DFT results

ClF4Re (space group Cm, monoclinic) by r2SCAN+rVV10 => largest atomic magnetic moment 0.83 μ_B, μ_0M_s 0.00 T, ferromagnetic stabilization energy relative to the lowest competing magnetic order -47 meV per magnetic atom
Cl3NaV (space group Cmcm, orthorhombic) by PBE => largest atomic magnetic moment 2.22 μ_B, μ_0M_s 0.00 T, ferromagnetic stabilization energy relative to the lowest competing magnetic order -225 meV per magnetic atom
Cl3I3Ti2 (space group Cm, monoclinic) by r2SCAN+U (remark: the magnetic order is undecided) => largest atomic magnetic moment 0.87 μ_B, μ_0M_s 0.09 T, ferromagnetic stabilization energy relative to the lowest competing magnetic order 0.0 meV per magnetic atom
NiO6PoSr2 (space group P21/c, monoclinic) by r2SCAN+U => largest atomic magnetic moment 1.66 μ_B, μ_0M_s 0.00 T, ferromagnetic stabilization energy relative to the lowest competing magnetic order -37 meV per magnetic atom
CrF6LiPd (space group P-31c, trigonal) by r2SCAN+U => largest atomic magnetic moment 2.37 μ_B, μ_0M_s 0.11 T, ferromagnetic stabilization energy relative to the lowest competing magnetic order -44 meV per magnetic atom
manganese(III) chloride (space group C2/m, monoclinic) by r2SCAN+U => largest atomic magnetic moment 3.74 μ_B, μ_0M_s 0.00 T, ferromagnetic stabilization energy relative to the lowest competing magnetic order -18 meV per magnetic atom
Au6EuSi3 (space group C2/m, monoclinic) by r2SCAN => largest atomic magnetic moment 6.75 μ_B, μ_0M_s 0.00 T, abs((N_↑ − N_↓)/(N_↑ + N_↓)) at EF 0.0 %, ferromagnetic stabilization energy relative to the lowest competing magnetic order -1 meV per magnetic atom
Al3Cr3P2Te6 (space group R-3m, rhombohedral) by r2SCAN => largest atomic magnetic moment 2.99 μ_B, μ_0M_s 0.00 T, ferromagnetic stabilization energy relative to the lowest competing magnetic order -14 meV per magnetic atom